Calculated properties

[DFT (PBE)] FeCu2PdN [P4/mmm, No. 123] (remark: doubtful: the cell and its end members may not have kept one structure): energy of mixing ΔE_mix (reference states: Cu3PdN and Fe3PdN, both in space group Pm-3m) = 25.93 meV atom⁻¹